DFT results

Q: What does r2SCAN+rVV10 give for Rb2TlMg2Br7 (space group I4/mmm)?
A: The band center ε_4p − E_VBM of occupied Br states is -1.38 eV.

Q: What does r2SCAN+rVV10 give for Pb2ScPaS6 (space group R3)?
A: The band center ε_5f − E_VBM of occupied Pa states is -1.45 eV, the occupation n_3p per S atom is 4.6 and the band center ε_3p − E_VBM of occupied S states is -2.03 eV.

Q: What does r2SCAN+rVV10 give for BaYAgTe2Se (space group C2/m)?
A: The band center ε_5s − E_VBM of occupied Te states is -10.78 eV, the occupation n_5p per Te atom is 4.9, the band center ε_5p − E_VBM of occupied Te states is -2.23 eV, the occupation n_4p per Se atom is 5.0 and the band center ε_4p − E_VBM of occupied Se states is -2.78 eV.

Task: estimate the DFT-r2SCAN result for Ba2LaCu5S6 (space group C2/m).
Answer: band center ε_3d − E_VBM of occupied Cu states -2.07 eV, occupation n_3p per S atom 5.1 and band center ε_3p − E_VBM of occupied S states -3.40 eV